First-principles data

At the DFT-r2SCAN level, fluorine dissolved at low concentration in anti-NiAs-type NbN shows an enthalpy of solution of F substituting for N of -0.54 eV, an enthalpy of solution of F substituting for N at the solubility limit of 3.48 eV and a relaxation volume of F on the N site of 4.3 Å³.
According to DFT-PBEsol, fluorine dissolved at low concentration in Hf$_{4}$ZnN$_{3}$ (space group No. 194) has an enthalpy of solution of F substituting for N of -2.37 eV, an enthalpy of solution of F substituting for N at the solubility limit of 2.25 eV and a relaxation volume of F on the N site of 4.4 Å³.
At the DFT-r2SCAN level, a dilute F solute in AlTi3N4 (space group Pm-3m) shows an enthalpy of solution of F substituting for N of -3.44 eV, an enthalpy of solution of F substituting for N at the solubility limit of 1.58 eV and a relaxation volume of F on the N site of 5.0 Å³.
According to DFT-r2SCAN, a dilute F solute in HfZr4N6 (space group Cmcm) has an enthalpy of solution of F substituting for N of -3.32 eV, an enthalpy of solution of F substituting for N at the solubility limit of 1.29 eV and a relaxation volume of F on the N site of 2.3 Å³.